First-principles data

At the DFT (PBE) level, C1 Nb1 Se1 Ti1 [P6₃mc, No. 186] (nonmagnetic calculation) shows an energy of formation of -0.90 eV per atom. At the DFT (r2SCAN) level, T2-phase Nb₅GeB₂ shows an energy of formation of -0.67 eV per atom. According to hybrid DFT (HSE06), SrSnN₂ (strontium tin nitride) [R3̄m, No. 166] has an energy of formation of -0.22 eV per atom. According to DFT (r2SCAN), LiNiIr₂ intermetallic [Imm2, No. 44] has an energy of formation of -0.13 eV per atom. At the r²SCAN+rVV10 level, Na2MgSnSe4 [P2/c] shows an energy of formation of -1.09 eV per atom. At the hybrid DFT (HSE06) level, AlF3 [P6322] shows an energy of formation of -3.66 eV per atom. Experiment gives AlF3 (hexagonal, R-3c) a formation enthalpy of -1510.4 kJ/mol, or -3.9136 eV/atom (298 K). According to r²SCAN+D4, HgI2 [Pmn21] has an energy of formation of -0.34 eV per atom. In experiments on HgI2 (α, tetragonal, P42/nmc), the formation enthalpy is -105 kJ/mol. According to DFT (r2SCAN), C3 Fe2 Si1 V3 [P4/mmm, No. 123] has an energy of formation of -0.40 eV per atom. At the DFT (r2SCAN) level, SrCdSb2 [Pnma] shows an energy of formation of -0.70 eV per atom. At the PBE0 level, KMg(CO₃)(HCO₃)·H₂O [P2₁, No. 4] shows an energy of formation of -1.64 eV per atom. At the DFT (PBE) level, antiperovskite Li₃OCl shows an energy of formation of -1.83 eV per atom. According to r²SCAN+rVV10, Li₂PtGa intermetallic [F4̄3m, No. 216] has an energy of formation of -0.67 eV per atom. At the DFT (r2SCAN) level, NaMnTe2 [P-3m1] shows an energy of formation of -0.72 eV per atom. According to DFT (r2SCAN), CeEu₂AuO₆ (cerium europium gold oxide) [P1̄, No. 2] has an energy of formation of -2.70 eV per atom. At the DFT (PBEsol) level, B1 Mn1 O3 [Pnma, No. 62] shows an energy of formation of -1.97 eV per atom. According to DFT (PBEsol), F8 La1 Sb1 [Cccm, No. 66] has an energy of formation of -3.00 eV per atom.